DFT results

crystal & space group & system & theory & result \\
\hline
K$_4$NaAt$_5$ & R-3m & - & DFT-PBEsol & formation energy from the elements -1.38 eV/atom \\
BaTiNiAs$_2$ & I-4m2 & (100) facet, slab thickness = 10.0 Å & DFT-r2SCAN & surface formation energy 1.19 J/m2 \\